DFT results

Q: What does HSE06 hybrid DFT give for a (110) film of Sc3Ru2Co (about 9 Å thick ({110} on the underlying cubic axes), with Mg for the outermost Co)?
A: The theoretical bandgap is 0.00 eV.

Q: What does DFT-LDA give for Mn2Te3 (P63/mcm)?
A: The theoretical bandgap is 0.00 eV.